Computed values

Q: What does rVV10 give for HgSiSe3 (Cm, #8) (P = 1.5 GPa)?
A: The DOS within ~0.2 eV of E_F is 0.079 states/eV per atom.